Simulation summary

- MgY$_{2}$O$_{4}$ (magnesium yttrium oxide) (Fd-3m, cubic): LDA (remark: doubtful: it includes the strain energy of another functional's geometry) E$_{f}$ -3.5 eV per atom
- Cd$_{5}$OS$_{4}$ (I-4m2, tetragonal): RS-DDH computed bandgap energy 1.9 eV
- YGaF$_{6}$ (yttrium gallium fluoride) (Fm-3m, cubic), (001) biaxial strain, ε = -2%: DD-r2SCANH computed minimum direct band gap 13.24 eV
- L12 TiPd3 (Pm-3m): optB86b-vdW DOS within ~0.2 eV of E$_{F}$ 0.606 states/eV per atom, Fermi-surface average of v$_{F}$ 2.030 10⁵ m/s
- In$_{2}$B$_{3}$P$_{4}$As (R3m, rhombohedral): r2SCAN lowest q = 0 optical phonon frequency ν$_{opt}$ (minus sign if imaginary) 37.40 cm^-1
- TiAuZn intermetallic (P-3m1, trigonal), using the TiRhZn cell parameters: HSE06 DOS within ~0.2 eV of E$_{F}$ 0.392 states/eV per atom
- CoWMo$_{6}$ intermetallic (C2/m, monoclinic): r2SCAN+rVV10 (remark: not the ground state) E$_{f}$ 0.1 eV per atom
- Ra$_{2}$SrS$_{3}$ (radium strontium sulfide) (Immm, orthorhombic): HSE06 density ρ 5.315 g/cm^3, nearest-neighbor distance averaged over all atoms 3.145 Å, lattice parameter a 4.513 Å, b lattice parameter 6.449 Å, lattice constant c 13.65 Å, average distance from the Ra site to its 6 nearest neighbors 3.256 Å